Calculated properties

Compound & System & Functional & Remark & Lowest formation energy plus long-range migration barrier (charge +2) [eV] \\
\hline
an O vacancy in amorphous InGaZnO4 of low density (5.53 g/cm³) & 168-atom sample no. 2, Fermi level at the conduction band minimum, against ½O2 & r2SCAN & a learned potential made the glass; not checked against measurements & 3.87 \\